crystal, space group, system, theory, remark, result
AlSi2TaO8, I-4m2, -, LDA, -, CBM effective mass 1.17 mₑ
NiSi2, Fm-3m, +1.5% uniaxial strain along [001], r2SCAN, without LO-TO splitting, top zone-centre optical mode 339 cm⁻¹